CCSD(T)//PBE0-D3(BJ) run on the gas-phase reaction GeH3(NMe2) → GeH4 + MeN=CH2 (remark: not checked against measurements) finished: single-step barrier height in enthalpy at 298 K = 329.1 kJ mol⁻¹
B3LYP-D4/C-PCM with no outer waters run on [InF(H2O)5]²⁺ in aqueous solution, octahedrally coordinated, singlet spin state finished: O–H bond length for the most positively charged H = 0.974 angstrom, E_ZPE = 327.0 kJ mol⁻¹, coordination number of In = 6
optB88-vdW//rev-vdW-DF2 run on splitting of chemisorbed SiCl2 into adsorbed SiCl and a chlorine adatom on Si-terminated Mo3Si(110) (remark: not checked against measurements) finished: energy of reaction with all species adsorbed separately = 0.05 eV
binary-encounter-Bethe (BEB) theory on Hartree-Fock orbitals with an ωB97M-V threshold run on gaseous ZrCpCl3, name: trichloro(cyclopentadienyl)zirconium (remark: not checked against measurements; Hartree-Fock's electronic state may differ from DFT's) finished: total ionization cross section at an incident electron energy of 10 eV = 0.0506 Å², total ionization cross section at an incident electron energy of 12 eV = 0.640 Å², total ionization cross section at an incident electron energy of 15 eV = 2.96 Å², total ionization cross section at an incident electron energy of 20 eV = 8.15 Å², total ionization cross section at an incident electron energy of 30 eV = 15.4 Å², total ionization cross section at an incident electron energy of 50 eV = 21.3 Å²
r2SCAN+rVV10 run on one Al atom on free-standing monolayer 1T-ZrS2 with one S vacancy in the upper face (remark: this method missed its lab check) finished: depth of the deepest binding site below the free-atom energy (positive if bound) = 2.83 eV, saddle-point energy for passing through, measured from the free-atom limit = -0.88 eV, formation energy at the most stable site, referenced to bulk Al = 0.91 eV, transition-state energy for passing through the sheet, relative to bulk Al = 2.86 eV, lowest-energy-site energy with respect to an adatom on the pristine monolayer = -0.33 eV, energy relative to an adatom on the pristine sheet at the transition state for passing through = 1.62 eV
transition-state theory on optB88-vdW//r2SCAN+rVV10 run on dried amorphous SiO2 surface exposing strained Si sites (free OH density 1.4 nm⁻²), reaction aniline → NHPh* + H* (by N-H scission, opening one of the surface's Si-O bonds), 1.45 nm² periodic slab, gas held at 10 Pa (remark: r2SCAN+rVV10 missed its lab check on sticking probabilities; one patch of a glass that a learned potential made; the product can fall back, so it assumes a further step that takes 1 s; the slab has a lower form) finished: log10 of the site-normalized net reaction rate in s⁻¹ at 150 °C, with competing channels neglected = 2.9, log10 of the site-normalized net reaction rate in s⁻¹ at 250 °C, with competing channels neglected = 2.4, log10 of the site-normalized net reaction rate in s⁻¹ at 350 °C, with competing channels neglected = 1.8, log10 of the site-normalized net reaction rate in s⁻¹ at 450 °C, with competing channels neglected = -0.2
LAK on r2SCAN geometries run on silicon (space group Fd-3m) substitutionally doped with aluminum to 7.7×10²⁰ atoms/cm³ (1.56 atomic percent), periodic charge-neutral doping, pristine r2SCAN lattice constants, SOC not included (remark: the same calculation in HSE06 missed its lab check) finished: hole optical effective mass = 0.391 m₀, unscreened Drude plasma energy = 1.65 eV
DFT-LDA run on rutile-type TiO2, epitaxial (111) film, 50% of the misfit to WO2 accommodated elastically, space group C2/c, undistorted rutile axes with a ≤ b (remark: the same calculation in PBEsol on the r2SCAN+rVV10 structure missed its lab check) finished: ion-clamped dielectric constant in the a direction = 6.87, ε^∞_bb = 6.87, high-frequency relative permittivity parallel to the c axis = 8.58